crystal & system & theory & remark & result \\
\hline
bare rutile SnO2(110) & ordered monolayer of the phosphonic acid C11H25O4P (R-PO(OH)2 → RPO3H* + H*, R = 11-hydroxyundecyl, H* on a surface anion), areal density 2.33 nm⁻², 1-molecule supercell & rev-vdW-DF2 & this kind of calculation missed its lab check; sensitive to the slab's thickness; such changes were mostly too negative; protons moved, so the layer isn't quite the equation's product & work function change upon coating (vacuum level shift, no band bending) -1.24 eV \\
AlN(10-10), with one OH on each top Al and one H on each top N & band of the umbrella of CH3 bonded to N (6 modes per cell) at the reacting site after the step O-H* + Hf(NMe2)4 → O-Hf(NMe2)3* + HNMe2, 0.9 nm² cell & DFT (PBEsol) & not checked against measurements; the product may have lower forms & infrared intensity per cell for polarization perpendicular to the surface 1.6 km/mol \\
Co_6 cluster on the clean RuO2(110) surface & most favorable adsorption geometry found, cluster unreacted with the surface & r²SCAN+rVV10 & this method missed its lab check; the slab's magnetism may be an artefact & Eb/n relative to isolated adatoms (positive = attractive) 0.43 eV; ΔE for detaching one adatom to infinite separation on the surface 0.42 eV \\
reaction RhCp(CO)* → Rh(CO)* + (Cp)* on Rh(100) & - & optB88-vdW//rev-vdW-DF2 & this method puts whole depositions too far uphill; a ligand is bound by another atom than usual; an adsorbate's ring lies on the surface, and has nearly left its metal & reaction energy relative to isolated adsorbed species, without coadsorbate interactions -0.32 eV \\